compound & case & theory & remark & smallest lattice constant [angstrom] & second-largest lattice parameter [angstrom] & lattice constant along the longest crystallographic axis [angstrom] & volume per formula unit [Å^3] & maximum ionic displacement relative to the ideal sites [angstrom] \\
\hline
ilmenite-type BaSnO3 & stress-free, space group R-3 & r2SCAN+rVV10 & not checked against measurements; the ilmenite-type cell's phonons weren't tested & 5.680 & 5.680 & 17.179 & 80.01 & 0.20 \\